ordered GeAs0.75P0.25 in I4mm, #107 by PBEsol => average volume per atom 19.3 Å^3/atom